DFT results

Task: estimate the DFT-r2SCAN result for BaCu2InS4 (I-42m).
Answer: Ba 5p electron count per atom (filled states) 6.0, occupied Ba 5p band centre relative to EF -12.24 eV, Cu 3d electron count per atom (filled states) 9.7, occupied Cu 3d band centre relative to EF -2.20 eV, In 5s electron count per atom (filled states) 1.0 and occupied In 5s band centre relative to EF -6.89 eV